Pnnm PtGe2(101) on P42/mnm MgF2(110) | r2SCAN+rVV10 with HSE06 band edges (remark: this method failed a lab check: a barrier's change between two metals on one substrate) | n-type barrier height: 2.65 eV | p-type barrier height: 6.98 eV
Ti (0001) [P6_3/mmc] contact to Ba2TiO4 (10-1) [P2_1/c] | r2SCAN+rVV10 with HSE06 band edges (remark: this method failed a lab check: a barrier's change between two metals on one substrate) | n-type barrier height: 1.38 eV | p-type barrier height: 4.39 eV
Fe (111) [Im-3m] contact to Cs2TeCl6 (111) [Fm-3m] | r2SCAN+rVV10 with HSE06 band edges (remark: this method failed a lab check: a barrier's change between two metals on one substrate) | n-type barrier height: 1.10 eV | p-type barrier height: 2.09 eV
Cu (110) [Fm-3m] contact to GeO2 (10-11) [P3_121] | r2SCAN+rVV10 with HSE06 band edges (remark: this method failed a lab check: a barrier's change between two metals on one substrate) | n-type barrier height: 1.34 eV | p-type barrier height: 4.09 eV
Cmcm YGe(111) on Pna21 ZnCl2(100) | r2SCAN+rVV10 with HSE06 band edges (remark: this method failed a lab check: a barrier's change between two metals on one substrate) | n-type barrier height: 1.53 eV | p-type barrier height: 4.04 eV
Fm-3m Pd(111) on Fm-3m CaO(100) | r2SCAN+rVV10 with HSE06 band edges (remark: this method failed a lab check: a barrier's change between two metals on one substrate) | n-type barrier height: 2.89 eV | p-type barrier height: 2.42 eV
Mo (110) [Im-3m] contact to CaSb2O6 (11-20) [P-31m] | r2SCAN+rVV10 with HSE06 band edges (remark: this method failed a lab check: a barrier's change between two metals on one substrate) | n-type barrier height: 0.430 eV | p-type barrier height: 4.37 eV
NiSi2 (110) [Fm-3m] contact to InOF (100) [Fddd] | r2SCAN+rVV10 with HSE06 band edges (remark: this method failed a lab check: a barrier's change between two metals on one substrate) | n-type barrier height: -0.457 eV | p-type barrier height: 3.60 eV
In (101)/monolayer InSe | r2SCAN+rVV10 with HSE06 band edges (remark: this method failed a lab check: a barrier's change between two contacts, against spectra) | n-type barrier height: 0.139 eV | p-type barrier height: 2.27 eV
Pt2Si (112) [I4/mmm] contact to Si3N4 (10-10) [P6_3/m], fit 2 | r2SCAN+rVV10 with HSE06 band edges (remark: this method failed a lab check: a barrier's change between two metals on one substrate) | n-type barrier height: 4.40 eV | p-type barrier height: 1.39 eV
Ga (010)/monolayer antimonene | r2SCAN+rVV10 with HSE06 band edges (remark: the sheet didn't stay whole; this method failed a lab check: a barrier's change between two contacts, against spectra) | n-type barrier height: 0.820 eV | p-type barrier height: 0.650 eV
LiYF4 (112) (scheelite type)–V (110) interface | r2SCAN+rVV10 with HSE06 band edges | n-type barrier height: 3.64 eV